{"formula": "tetragonal Ti2CoCu", "sg": "P4/mmm", "case": "-1% uniaxial strain along [100]", "xc": "DFT-PBEsol", "unit-cell edge length c [Å]": 2.966, "calculated density [g/cm3]": 6.841, "average nearest-neighbor distance ⟨d_NN⟩ [Å]": 2.574, "d_min(Ti–first shell) [Å]": 2.574, "longest center-to-vertex distance in the Ti coordination polyhedron [Å]": 2.589, "average strain perpendicular to the loading direction [%]": 0.387}
{"formula": "trigonal AlBN2", "sg": "P3m1", "case": "+2.25% shear strain between [1-100] and [11-20]", "xc": "DFT-PBE", "frequency of the lowest Γ-point optical mode (negative values denote imaginary frequencies) [cm-1]": 302.0}